Within optB86b-vdW on r2SCAN geometries, Ga dissolved in nickel monoaluminide (Pm-3m, No. 221) (rich limits set by the pure elements or spontaneous vacancies, ignoring other compounds) (remark: the same calculation in r2SCAN missed its lab check; this route is in doubt) is found to have a Q (V_Ni mechanism, equilibrium, Ni-rich, from the most stable site) of 6.10 eV, an activation energy for Al-vacancy-mediated diffusion at equilibrium under Ni-rich conditions, referenced to the most stable site of 2.53 eV, an activation energy for Ni-vacancy-mediated diffusion at equilibrium under Al-rich conditions, referenced to the most stable site of 2.91 eV and a Q (V_Al mechanism, equilibrium, Al-rich, from the most stable site) of 3.59 eV.